crystal & space group & functional & ΔHf [eV per atom] \\
\hline
tetragonal perovskite RbTaO₃ & P4mm, tetragonal & DFT (r2SCAN) & -2.83 \\
Pt₇I₈Br₆ & Cmce, orthorhombic & DFT (r2SCAN) & -0.23 \\